Simulation summary

Sn replacing La (Sn_La) in hexagonal lanthanum(III) oxide (P-3m1, trigonal) (charge 0, spin 1/2, about C3v symmetry, nucleus: La with 7 O at 2.38 to 2.76 Å, 5.33 Å from the atom with the most spin, mean of 3 alike) was studied in HSE06 (remark: this charge is never the stable one; the isotropic part lacks core polarization), where its isotropic ¹³⁹La hyperfine coupling a equals 7.51 MHz and its axial ¹³⁹La hyperfine coupling b (A∥ = a + 2b) equals 0.17 MHz.